First-principles data

HSE06-D3(BJ)//r²SCAN+rVV10 predicts that the etch step (*Si)2(*SiF)SiF + HF(g) → (*Si)(*SiF)SiF2 + *SiH (HF breaking the Si-Si back bond; doped with P; P in place of a subsurface Si, two bonds from the site) on Si(100)(2×1) with two F atoms per dimer (one on each Si) (1.18 nm² cell) (remark: a state is metallic, and so sensitive to the k-mesh; for very heavy doping, and the dopant's effect is uncertain by about 0.1 eV; its electronic state is in doubt; its k-points omit Γ, so the gap may be too wide) has a calculated energy gap E_g of the thin slab with its surface states after reaction, before product desorption of 0.00 eV. HSE06-D3(BJ)//r²SCAN+rVV10 predicts that the etch step (*O)3Si(CH3) + HF(g) → (*O)3SiF + CH4(g) (HF replacing CH3) on a-SiO₂ (4.1 Si-CH₃/nm²) (at the Si that starts bonded to O at 1.61, O at 1.64, O at 1.66 and C at 1.84 Å, whose 1.84 Å bond breaks, 1.45 nm² cell) (remark: may include the release of crowding strain; one patch of a glass that a learned potential made; one site of one small amorphous model) has a calculated E_LUMO − E_HOMO of the reacted thin slab (surface states counted, any gas product removed) of 6.85 eV, a highest occupied orbital energy ε_HOMO of the slab relative to E_vac (post-step, any volatile product removed) of -8.07 eV and an E_LUMO − E_vac of the slab (after the step, any gaseous product desorbed) of -1.22 eV. HSE06-D3(BJ)//r²SCAN+rVV10 gives the etch step *NH + HBr(g) → Br (on 1 Si) + *NH-H (HBr splitting its H-Br bond; once the site has reacted with 1 HBr) on clean β-Si₃N₄(0001) surface (1.50 nm² cell) (remark: the surface is metastable, as it has a lower form) a calculated thin-slab bandgap (before the etch step, surface states included) of 3.69 eV, an E_HOMO − E_vac of the slab before reaction of -6.71 eV, a vacuum-aligned LUMO level of the starting slab of -3.02 eV, a calculated band gap of the thin slab at the transition state, including surface states of 3.73 eV and a calculated energy gap E_g of the thin slab with its surface states after reaction, before product desorption of 3.50 eV.